Formula, Case, Method, Remark, a_iso for ⁶⁹Ga [MHz], Principal ⁶⁹Ga hyperfine coupling constant of smallest magnitude [MHz], Intermediate-magnitude principal component of the gallium-69 hyperfine interaction [MHz], Principal ⁶⁹Ga HFCC (largest in magnitude) [MHz]
amorphous oxide of Ga and Zn in the atomic ratio 2:1, "Ga atom (neighbours O at 1.84, 1.85 and 1.88 Å; nearest metal Ga at 2.88 Å; 1.62 Å from the defect) with the most spin in its sphere at an O vacancy (charge +1; the missing O was bonded to 2 Ga and 1 Zn; nearest metals Ga at 1.6 Å, Zn at 2.0 Å, Ga at 2.5 Å, Zn at 2.9 Å and Ga at 3.1 Å)", HSE06 on r2SCAN geometries, not checked against measurements; a learned potential made the glass; this method's Ga and In couplings were 30 to 70% too small in two measured radicals; the isotropic part lacks core polarization; this form is never the stable one in HSE06, 2528, 2445, 2447, 2692
glassy Ga₂O₃, "Ga atom (neighbours O at 1.84, 1.85, 1.86 and 1.88 Å; nearest metal Ga at 3.10 Å; 4.0 Å from the defect) at an O vacancy (charge +1; the missing O was bonded to 3 Ga; nearest metals Ga at 1.7 Å, Ga at 1.9 Å, Ga at 2.0 Å, Ga at 3.1 Å and Ga at 3.4 Å)", HSE06 on r2SCAN geometries, not checked against measurements; a learned potential made the glass; this method's Ga and In couplings were 30 to 70% too small in two measured radicals; the isotropic part lacks core polarization; this form is never the stable one in HSE06, 108, 105, 105, 115
amorphous In-Ga-Zn oxide (In:Ga:Zn = 1:3:2), "Ga atom (neighbours O at 1.82, 1.85 and 1.86 Å; nearest metal Ga at 3.04 Å; 1.83 Å from the defect) with the most spin in its sphere at an O vacancy holding one H (charge 0; as H on metal; the missing O was bonded to 1 Ga and 3 Zn; nearest metals Zn at 1.4 Å, Ga at 1.8 Å, Ga at 3.2 Å, Zn at 3.4 Å and Ga at 3.6 Å)", DFT (r2SCAN), not checked against measurements; a learned potential made the glass; this method's Ga and In couplings were 30 to 70% too small in two measured radicals; the isotropic part lacks core polarization; this form is never the stable one in HSE06, 1575, 1506, 1510, 1709
"amorphous mixed oxide of indium, gallium and zinc in the atomic proportions 1:4:1", "Ga atom (neighbours O at 1.86, 1.91, 1.92, 1.94 and 1.98 Å; nearest metal Zn at 2.74 Å; 4.76 Å from the defect) at an O vacancy holding one H (charge 0; as H on metal; the missing O was bonded to 1 In and 3 Ga; nearest metals Ga at 1.8 Å, Ga at 2.0 Å, Ga at 2.4 Å, In at 2.5 Å and Ga at 3.3 Å)", HSE06 on r2SCAN geometries, not checked against measurements; a learned potential made the glass; this method's Ga and In couplings were 30 to 70% too small in two measured radicals; the isotropic part lacks core polarization; this form is never the stable one in HSE06, 41.7, 38.9, 39.4, 46.9
amorphous oxide of Ga and Zn in the atomic ratio 5:1, "Ga atom (neighbours O at 1.86, 1.88 and 1.88 Å; H at 1.71 Å; nearest metal Ga at 2.74 Å; 1.57 Å from the defect) at an O vacancy holding one H (charge 0; as H on metal; the missing O was bonded to 3 Ga; nearest metals Ga at 1.6 Å, Ga at 1.8 Å, Ga at 2.0 Å, Ga at 3.5 Å and Ga at 3.5 Å)", HSE06 on r2SCAN geometries, not checked against measurements; a learned potential made the glass; the structure isn't a minimum in HSE06; this method's Ga and In couplings were 30 to 70% too small in two measured radicals; the isotropic part lacks core polarization; this form is never the stable one in HSE06, 346, 309, 310, 420
amorphous InGaZnO4 of low density (5.24 g/cm³), "Ga atom (neighbours O at 1.82, 1.86 and 1.94 Å; nearest metal Zn at 2.83 Å; 1.87 Å from the defect) with the most spin in its sphere at an O vacancy (charge +1; the missing O was bonded to 1 Ga and 2 Zn; nearest metals Ga at 1.9 Å, Zn at 2.3 Å, Zn at 2.3 Å, Zn at 3.1 Å and In at 3.7 Å)", HSE06 on r2SCAN geometries, not checked against measurements; a learned potential made the glass; this method's Ga and In couplings were 30 to 70% too small in two measured radicals; the isotropic part lacks core polarization; this form is never the stable one in HSE06, 2855, 2779, 2781, 3005
amorphous oxide of In and Ga in the atomic ratio 1:5, "Ga atom (neighbours O at 1.87, 1.88, 1.91, 1.91 and 2.09 Å; nearest metal Ga at 2.86 Å; 4.74 Å from the defect) at an O vacancy holding one H (charge 0; as H on metal; the missing O was bonded to 3 Ga; nearest metals Ga at 1.9 Å, Ga at 1.9 Å, Ga at 2.0 Å, Ga at 3.1 Å and Ga at 3.6 Å)", DFT (r2SCAN), not checked against measurements; a learned potential made the glass; this method's Ga and In couplings were 30 to 70% too small in two measured radicals; the isotropic part lacks core polarization; this form is never the stable one in HSE06, 86.7, 85.2, 85.9, 88.8
amorphous Ga-Zn oxide (Ga:Zn = 1:1), "Ga atom (neighbours O at 1.78, 1.83, 1.84 and 1.87 Å; nearest metal Ga at 3.00 Å; 4.94 Å from the defect) at an O vacancy holding one H (charge 0; as H on metal; the missing O was bonded to 2 Ga and 2 Zn; nearest metals Zn at 1.9 Å, Ga at 2.1 Å, Ga at 2.1 Å, Zn at 2.3 Å and Zn at 3.2 Å)", HSE06 on r2SCAN geometries, not checked against measurements; a learned potential made the glass; this method's Ga and In couplings were 30 to 70% too small in two measured radicals; the isotropic part lacks core polarization; this form is never the stable one in HSE06, -30.9, -30.1, -30.9, -31.8
amorphous oxide of In and Ga in the atomic ratio 1:1, "Ga atom (neighbours O at 1.84, 1.95, 2.02 and 2.06 Å; nearest metal Ga at 2.73 Å; 1.74 Å from the defect) with the most spin in its sphere at an O vacancy (charge +1; the missing O was bonded to 1 In and 2 Ga; nearest metals Ga at 1.7 Å, Ga at 1.8 Å, In at 2.5 Å, In at 3.5 Å and In at 3.8 Å)", HSE06 on r2SCAN geometries, not checked against measurements; a learned potential made the glass; this method's Ga and In couplings were 30 to 70% too small in two measured radicals; the isotropic part lacks core polarization; this form is never the stable one in HSE06, 1375, 1317, 1318, 1489
amorphous oxide of In and Ga in the atomic ratio 1:2, "Ga atom (neighbours O at 1.82, 1.86 and 1.95 Å; H at 1.58 Å; nearest metal Ga at 2.91 Å; 1.58 Å from the defect) at an O vacancy holding one H (charge 0; as H on metal; the missing O was bonded to 2 Ga; nearest metals Ga at 1.6 Å, Ga at 1.9 Å, Ga at 2.6 Å, In at 3.2 Å and Ga at 3.5 Å)", LAK on r2SCAN geometries, not checked against measurements; a learned potential made the glass; it may ionize in a larger cell; the isotropic part lacks core polarization; this form is never the stable one in HSE06, -204, -178, -215, -219
amorphous In-Ga-Zn oxide (In:Ga:Zn = 1:3:6), "Ga atom (neighbours O at 1.86, 1.89 and 1.90 Å; nearest metal Ga at 2.65 Å; 1.73 Å from the defect) at an O vacancy holding one H (charge 0; as H on metal; the missing O was bonded to 1 In, 2 Ga and 1 Zn; nearest metals Ga at 1.7 Å, Ga at 1.9 Å, Zn at 1.9 Å, In at 2.6 Å and Ga at 3.2 Å)", DFT (r2SCAN), not checked against measurements; a learned potential made the glass; this method's Ga and In couplings were 30 to 70% too small in two measured radicals; the isotropic part lacks core polarization; this form is never the stable one in HSE06, 1331, 1282, 1283, 1426
amorphous In-Ga-Zn oxide (In:Ga:Zn = 2:1:2), "Ga atom (neighbours O at 1.83, 1.87, 1.90 and 2.07 Å; nearest metal Zn at 2.88 Å; 1.73 Å from the defect) at an O vacancy (charge +1; the missing O was bonded to 1 In, 1 Ga and 1 Zn; nearest metals Ga at 1.7 Å, Zn at 1.9 Å, In at 2.1 Å, Zn at 3.3 Å and In at 3.4 Å)", HSE06 on r2SCAN geometries, not checked against measurements; a learned potential made the glass; this method's Ga and In couplings were 30 to 70% too small in two measured radicals; the isotropic part lacks core polarization; this form is never the stable one in HSE06, 618, 587, 589, 677
"amorphous mixed oxide of indium, gallium and zinc in the atomic proportions 1:2:1", "Ga atom (neighbours O at 1.84, 1.85 and 1.91 Å; nearest metal Zn at 2.71 Å; 1.87 Å from the defect) with the most spin in its sphere at an O vacancy (charge +1; the missing O was bonded to 2 In and 1 Ga; nearest metals Ga at 1.9 Å, In at 2.2 Å, In at 2.3 Å, Zn at 2.9 Å and In at 3.7 Å)", DFT (r2SCAN), not checked against measurements; a learned potential made the glass; this method's Ga and In couplings were 30 to 70% too small in two measured radicals; the isotropic part lacks core polarization; this form is never the stable one in HSE06, 1623, 1564, 1567, 1738